Computed values

At the r2SCAN+rVV10 level, a bilayer of H-MoSTe (Te-Mo-S from the bottom) on H-MoSTe (S-Mo-Te from the bottom) sliding from AbA BcB to AbA CaC stacking (sites lettered from the bottom, anions in capitals) (remark: not checked against measurements) shows an area-normalised energy barrier to interlayer sliding of 1.285 meV Å⁻², a τ_max for interlayer sliding of 335 MPa, a C11 (2D, monolayer) of 114.6 N/m and a C12 (2D, monolayer) of 24.9 N/m.